First-principles data

1. orthorhombic BiPdIr2O6 (space group Cmmm): r2SCAN heat of formation -0.89 eV per atom
2. LiAlTiO4 (space group Imma): r2SCAN heat of formation -3.09 eV per atom
3. monoclinic BOF (space group Cc): r2SCAN+rVV10 heat of formation -2.76 eV per atom; vs experimental value: B3O3F3 (phase not stated): formation enthalpy = -2454 kJ/mol (298.15 K, solution calorimetry)
4. δ-WN: r2SCAN heat of formation -0.15 eV per atom; vs experimental value: formation enthalpy = -24.5 kJ/mol (δ, WC-type, 298 K)
5. tetragonal VCu2Zn (space group P4/mmm): r2SCAN heat of formation -0.06 eV per atom
6. rhombohedral V6SiN7 (space group R-3m): r2SCAN heat of formation -1.18 eV per atom
7. triclinic SiN2O7 (space group P-1): r2SCAN+rVV10 heat of formation -1.03 eV per atom
8. Cu3TaO4 (space group P-62m): r2SCAN heat of formation -1.31 eV per atom
9. tetragonal AlPO4 (space group P4/m): r2SCAN heat of formation -2.49 eV per atom; vs experimental value: AlPO4 (phase not stated): formation enthalpy = -1733.8 kJ/mol (single crystal, 298 K)
10. monoclinic Ge2TaSe4 (space group C2/m): r2SCAN+rVV10 heat of formation -0.51 eV per atom
11. rhombohedral Y2Co3Al (space group R-3m): r2SCAN heat of formation -0.21 eV per atom
12. orthorhombic BaMnSc2S5 (space group Cmc21): r2SCAN heat of formation -1.98 eV per atom